Calculated properties

| Formula | Case | Theory | Remark | Result |
|---|---|---|---|---|
| Mo(NtBu)2(NMe2)2 adsorbed on Si(100)-(2×1), with one OH and one H on each dimer, and every OH on the same side of the row | coverage 0.42 per nm², intact | RPBE-D3//r2SCAN+rVV10 | not checked against measurements; at best metastable, as a reacted form is lower in r2SCAN+rVV10 | adsorption energy E<sub>ads</sub> (negative = exothermic) -0.91 eV |
| In-Ga-Zn oxide (amorphous, 5:1:3 metal atomic ratio) | O atom (bonded to 3 In; 3.86 Å from the defect) at an O vacancy holding one H (charge +1; as H on metal; the missing O was bonded to 3 In and 1 Zn; nearest metals In at 2.0 Å, In at 2.4 Å, In at 2.5 Å, Zn at 2.9 Å and In at 3.4 Å) | r2SCAN | such values missed their lab check; a learned potential made the glass; the structure isn't a minimum in HSE06 | ¹⁷O quadrupole coupling constant (C_Q) 6.34 MHz; asymmetry η<sub>Q</sub> of the quadrupole coupling tensor 0.45 |